Computed values

* Al8V4Sc (I4/mmm, #139), neutral vanadium vacancy defect, 26-atom cell, from the pure elements: PBEsol ΔEf 1.91 eV
* 2H-TaSe2, lead-for-tantalum substitution, 12.5% Pb: r2SCAN+D3(BJ) a-axis length 3.513 Å, cell length c 13.01 Å, average distance from the impurity site to the 6 nearest atoms 2.820 Å, lattice volume change on a per-atom basis 4.101 %
* Mg2Si2PAs3 (C2, #5): HSE06 calculated largest gap near EF 1.864 eV, calculated energy gap between occupied and unoccupied states 1.864 eV
* Ti4SiBi2 (I4/mcm): MACE-MPA-0 (machine-learned potential) heat of formation -0.46 eV atom⁻¹
* AlNi2P (P21/c, #14): PBEsol+DMFT maximum PM-phase persistent d-shell moment 0.016 μB, instantaneous d-shell moment (maximum over sites) 0.990 μB, QP mass enhancement 1.144
* Ca5SbP2 (I4/mcm, #140), neutral calcium vacancy defect (3-fold site), 32-atom cell: HSE06 N(E) within ~0.4 eV of EF 0.192 states/eV per atom
* AlZr2N (R-3m, #166), neutral aluminum antisite on the zirconium site, 52-atom cell: PBEsol N(E) within ~0.4 eV of EF 0.393 states/eV per atom
* Al3Pt4La (R-3m, #166), zinc-for-aluminum substitution (8-fold site), 1 in 21: r2SCAN+SOC N(E) within ~0.4 eV of EF 0.284 states/eV per atom
* Zr3Te (P4/mmm), Se substituting for Te, 1 in 8: v2-sregTM N(E) within ~0.4 eV of EF 0.908 states/eV per atom
* VTaC2 (P3), Nb substituting for Ta (site 3 of 3), 1 in 9: r2SCAN+SOC N(E) within ~0.4 eV of EF 0.447 states/eV per atom
* LuH2Br (R-3m, #166): LDA electron effective mass 0.58 m_0
* Sr3V2O8 (R-3m), Ti substituting for Sr (10-fold site), 1 in 6: HSE06 ΔE_sub 3.27 eV
* Ga2Zr2Hf (P4/mbm, #127): r2SCAN+SOC N(E) within ~0.4 eV of EF 0.965 states/eV per atom
* EuGa4 (I4/mmm), neutral Ga-on-Eu antisite, 25-atom cell: r2SCAN spin polarization near EF 65.22 %, total spin moment per cell 27.57 μB, highest spin moment of any atom 6.886 μB
* BaSrAgSb (F-43m), neutral Sr-on-Sb antisite, 32-atom cell: PBEsol calculated energy gap between occupied and unoccupied states 0.000 eV
* NbLiO2 (P63/mmc, #194), magnesium-for-niobium substitution, 1 in 8: LDA (remark: doubtful) total spin moment per cell 0.192 μB, highest spin moment of any atom 0.045 μB